Fe3Ni [P2/m, No. 10] by r²SCAN => N(E) within ~0.2 eV of EF 0.590 states/eV per atom, Fermi velocity averaged over the Fermi surface 4.112 10⁵ m/s, spin polarization near the Fermi level -57.94 %, largest on-site spin moment 2.753 Bohr magnetons